We ran r²SCAN on r²SCAN+rVV10 geometries on a surface Ta atom (bonded to 5 N, and to Cl of the adsorbate; 0.5 Å below the adsorbate-free surface's top heavy atom) beside adsorbed atomic Cl on uncovered, distorted (100) face of TaN in its cubic phase (adsorbate coverage of 0.65 per nm²) (remark: the thin slab distorts; the surface is metastable, as it has a lower form) and found that its Bader effective charge of tantalum in the ground state is 1.99 e and its atoms-in-molecules (AIM) charge on Ta with the core vacancy present and its charge counted is 1.48 e.

We ran r²SCAN on r²SCAN+rVV10 geometries on a surface Ta atom (bonded to 10 Ta, and to 2 C of the adsorbate; 0.1 Å above the adsorbate-free surface's top heavy atom) beside reacted GaMe3 (split into CH3Ga (on Ta) and 2 × CH3 (on Ta)) on adsorbate-free Ta (110) facet (adsorbate coverage of 0.81 per nm²) (remark: other products may be lower) and found that its Bader effective charge of tantalum in the ground state is 0.46 e and its atoms-in-molecules (AIM) charge on Ta with the core vacancy present and its charge counted is -0.25 e.